Computed values

According to r2SCAN, the (110) surface of Mg4Ir2B3 (space group C2/m) has a surface energy of 1.22 J/m2. According to r²SCANh, Hf2SnN MAX phase has a volume of 16.6 Å³/atom. At the HSE06 level, PbSb2Te4 (space group #166) shows a calculated least direct gap of 0.61 eV and a calculated band gap with spin-orbit coupling of 0.09 eV. At the r²SCANh level, Ti4Al3C6 (space group #194) shows a formation energy of -0.68 eV/atom. According to r²SCAN+rVV10, Sb14Te13S8 (space group R-3) has a density of 5.76 g/cm³, an energy above competing phases of 23 meV/atom and a cohesive energy of 2.93 eV/atom. According to r2SCAN, Sr4CuGa3 (space group #25) has a volume of 30.5 Å³/atom. According to r²SCAN+rVV10, Sr3Al2As4 (space group C2/c) has an elongation of the equilibrium shape of 1.05, a flatness of the equilibrium shape of 1.126, a share of the equilibrium shape on its main form of face of 20 %, a mean surface energy of the equilibrium shape of 0.77 J/m², a formation energy of a 5 nm particle of -1.004 eV per atom and a sphericity of the equilibrium shape of 0.93. At the r2SCAN level, Pd4Au3Al (space group #139) shows a bulk modulus of 170 GPa.